Calculated properties

1. free-standing rutile (P42/mnm) TiO2(001) slab with 10 cation layers, cell: 2×2, cell area: 84 Å², HF uptake: 4 per face per cell: r2SCAN+rVV10 (remark: not checked against measurements) effective coordination number in cation layer 1 (counted from the surface, mean of both faces) 4.6, effective coordination number in cation layer 2 (counted from the surface, mean of both faces) 5.3, effective coordination number in cation layer 3 (counted from the surface, mean of both faces) 5.6, effective coordination number in cation layer 4 (counted from the surface, mean of both faces) 5.8, effective coordination number in cation layer 5 (counted from the surface, mean of both faces) 5.8